Calculated properties

We ran r2SCAN+D3(BJ) on SiP (R3m) and found that its hole mass (harmonic mean over directions) is 0.433 m_e.